According to PBE+D3(BJ), a 2D form of PtSnS2Se2 in Pm (1-layer slab) has a formation enthalpy of -0.32 eV atom⁻¹.
According to r2SCAN, the (110) surface plane of zincblende titanium monocarbide in F-43m (10.0-Å-thick slab) (remark: doubtful: it includes the strain energy of another functional's geometry) has a γ_surf of 2.10 J m⁻². When TiC (Fm-3m) is measured, the mean surface energy is 1.19 J/m² (face).
At the PBE level, ZrZn4P2As2 in P4/mmm shows an average DOS within approximately ±0.4 eV of the Fermi level of 0.167 states/eV per atom.
According to PBEsol, a neutral Ag vacancy (V_{Ag}) in BiAgK2Sb2 in P-4m2 (24-atom cell, μi = μi(pure element)) has an E_f of 0.59 eV.
According to PBE, the (010) surface plane of ordered Zr0.25Ti0.75N in C2/m (6.1-Å-thick slab) has a calculated bandgap of 0.00 eV.
At the PBE+D3(BJ) level, the (100) surface of Ca2Au2Pb in P4/mbm (11.7 Å film) shows a calculated bandgap of 0.00 eV.
At the PET-OMat-S+D3(BJ) (machine-learned potential) level, a neutral Te vacancy (V_{Te}) (site 2 of 6) in Sb2STe2 in P3m1 (45-atom cell, μi = μi(pure element)) (remark: doubtful: the cells may differ in a second way, such as a distortion that only some of them made, so their differences needn't come from the stated change) shows an E_f of 1.51 eV.
According to PBEsol, the (100) surface plane of D022 titanium trialuminide in I4/mmm (5.7-Å-thick slab) has an electron work function of 4.42 eV.
At the PBE+D3(BJ) level, a 2D form of BiSbSe3 in R3m (2 layers thick) shows a cleavage energy of 0.42 J m⁻².
At the HSEsol level, the (11-20) surface plane of ordered Sn0.25Si0.75 in P3m1 (8.0 Å layer with hydrogen surface passivation) shows a CBM depth below vacuum of 3.07 eV.
At the PBEsol level, ordered Mg0.5Cd0.5Se in P3m1 shows an average volume per atom of 27.8 Å³ per atom.
At the MACE-MPA-0 (machine-learned potential) level, ordered CuIn0.5Al0.5O2 in P-3m1 shows an average volume per atom of 12.3 Å³ per atom.